{"formula": "SiBr₄ adsorbed on C49 TiSi₂(021) with Si termination (a < c < b setting)", "xc": "rev-vdW-DF2", "ΔZPE_ads [eV]": 0.02, "q_Bader(ads) [e]": -0.02, "ΔΦ_ads at an area of 1.36 nm² per adsorbate [eV]": -0.20, "highest adsorbate normal-mode frequency (harmonic approximation) [cm⁻¹]": 473}
{"formula": "c-[C(CH)CCCCHCH]* + O* → c-[C(C)CCCCHCH]* + OH* on Ru(10-15)", "xc": "RPBE//rev-vdW-DF2", "remark": "not checked against measurements", "reaction energy at infinite separation of the adsorbed species [eV]": 0.44}
{"formula": "short-circuited Ir(110)/Hf₀.₅Zr₀.₅O₂(001)/Ir(110) capacitor with a polar Pca2_1 film", "case": "8 cation planes thick, ordered alloy, fcc Ir strained to fit the film, abrupt single-domain model, polarization counted from cubic fluorite, polarized from bottom to top, with one O vacancy in the outermost layer at the top interface, one per 79 Å², neutral cell", "xc": "PBEsol on r2SCAN+rVV10 geometries", "remark": "not checked against measurements; includes a change in the film far from the defect", "ΔE_vac (ref. O₂, 0 K, uncorrected) [eV]": 3.44}
{"formula": "isolated Ca⁰–Au⁰ atom pair", "case": "lowest potential curve found, separated-atom asymptote set to zero", "xc": "scalar-relativistic PBE0", "remark": "not checked against measurements", "interaction energy at a separation of 2.2 Å [eV]": -1.449}
{"formula": "free-standing (011) slab of monoclinic (P21/c) Hf₀.₅Zr₀.₅O₂ with 8 cation layers", "case": "clean slab, biaxial strain ε = +1.5%, Hf planes alternating with Zr planes", "xc": "r2SCAN+rVV10", "remark": "not checked against measurements", "mean cation q_Bader (cation layer 1 from the higher-E_vac face) [e]": 2.59, "mean cation q_Bader (cation layer 2 from the higher-E_vac face) [e]": 2.66, "mean cation q_Bader (cation layer 3 from the higher-E_vac face) [e]": 2.67, "mean cation q_Bader (cation layer 4 from the higher-E_vac face) [e]": 2.67, "mean cation q_Bader (cation layer 5 from the higher-E_vac face) [e]": 2.67, "mean cation q_Bader (cation layer 6 from the higher-E_vac face) [e]": 2.67}
{"formula": "otherwise H-covered Si0.5Ge0.5(001)-2×1, strained to the lattice of Si (−2.0%)", "case": "reaction Cl* + H* → HCl(g) (recombinative desorption) at neighbouring atoms of two dimers in one row (Si-Cl and Si-H), 2.36 nm² cell", "xc": "r2SCAN+rVV10", "remark": "this method missed its lab check on barriers; a lower path may exist; one random arrangement of the alloy; the saddle may be that of another motion", "ΔE‡ [eV]": 3.12, "backward barrier from the adsorbed products [eV]": 0.15, "overall reaction barrier, maximum energy rise from any state to a subsequent state, including product desorption [eV]": 3.23}
{"formula": "bond scission in MoO(NH)(OH)* to give MoO(NH)* and OH* on a β-Mo₂N(001) slab terminated by Mo and N atoms", "xc": "rev-vdW-DF2", "remark": "the program warned about an electronic state", "TS Mo···O distance (bond cleavage) [Å]": 3.25, "magnitude of the imaginary vibrational wavenumber at the saddle point, slab kept rigid [cm⁻¹]": 106, "net charge on the adsorbate at the saddle point (Bader partitioning) [e]": -1.40, "ZPE difference between transition state and initial state [eV]": -0.03}
{"formula": "the reaction Hf(CH3NCH2)(N(CH3)2)* → Hf(N(CH3)2)* + CH3NCH2* on Si-terminated HfSi(210) (axes b < c < a)", "xc": "harmonic transition-state theory on rev-vdW-DF2", "remark": "this method missed its lab check on barriers", "log10 of the forward rate constant in s⁻¹ at 200 °C": -3.5, "log10 of the forward rate constant in s⁻¹ at 300 °C": -0.4, "log10 of the forward rate constant in s⁻¹ at 400 °C": 1.8, "base-10 logarithm of the per-site reverse rate constant in s⁻¹ at 300 °C and unit coverages": 10.5}
{"formula": "reaction Rh(C2H4)2(acac)(g) + 9/4 HCHO(g) → Rh(s) + 7/2 C2H4(g) + 17/4 CO(g) + 11/4 H2(g)", "case": "acac: acetylacetonate", "xc": "ωB97M-V with measured sublimation enthalpies", "remark": "this method missed its lab check", "reaction enthalpy at 298 K [eV]": 2.06}
{"formula": "BC on the Si-terminated PtSi(011) surface (axes b < a < c)", "xc": "rev-vdW-DF2", "remark": "this method missed its lab check; the surface itself rearranges", "formation energy w.r.t. BH₃(g) + CH₄(g) + H₂(g) [eV]": 2.30}
{"formula": "rutile TiO2", "sg": "P42/mnm", "case": "F on O's site, in the growth that favours it most, with chemical potentials relative to the elements of -4.1 eV for F and -3.71 eV for O", "xc": "r2SCAN with HSE06 band edges", "remark": "not checked against measurements", "formation energy E_f of the defect with charge +1 for a Fermi level at the top of the valence band [eV]": -3.14, "formation energy for EF in the middle of the band gap [eV]": -1.45}
{"formula": "gaseous OSiMe3", "case": "name: trimethylsiloxyl radical", "xc": "ωB97M-V without VV10//ωB97X-D3(BJ)", "net dipole moment [D]": 2.23}
{"formula": "gas-phase dissociative ionization e⁻ + SiEt3Cl → SiEt2Cl + C2H5⁺ + 2 e⁻", "xc": "r2SCAN-D4//ωB97X-D3(BJ)", "remark": "not checked against measurements", "thermodynamic threshold (T = 0 K) [eV]": 11.72}
{"formula": "short-circuited W(110)/Hf₀.₅Zr₀.₅O₂(001)/W(110) capacitor with a polar Pca2_1 film", "case": "8 cation planes thick, ordered alloy, bcc W strained to fit the film, abrupt single-domain model, polarization counted from cubic fluorite, with Ti in place of all the outermost cations at its top interface, polarized away from the top interface", "xc": "TASK on r2SCAN+rVV10 geometries", "remark": "not checked against measurements", "out-of-plane E-field in the film (negative if depolarizing) [MV/cm]": 0.8}
{"formula": "amorphous indium gallium zinc oxide with an atomic ratio of In:Ga:Zn = 5:1:6", "case": "O atom (bonded to 2 In and 1 Zn at 1.95 to 2.18 Å), pristine, quenched model 1", "xc": "r2SCAN with semicore states", "remark": "such values missed their lab check; a learned potential made the glass", "¹⁷O NMR quadrupolar coupling parameter C_Q [MHz]": 5.33}
{"formula": "isolated Be⁰–Bi⁰ atom pair", "case": "lowest potential curve found, separated-atom asymptote set to zero", "xc": "scalar-relativistic PBE0", "remark": "not checked against measurements", "interaction energy at a separation of 0.45 Å [eV]": 779.7, "interaction energy at a separation of 0.5 Å [eV]": 583.7, "interaction energy at a separation of 0.6 Å [eV]": 344.6, "interaction energy at a separation of 0.7 Å [eV]": 208.1}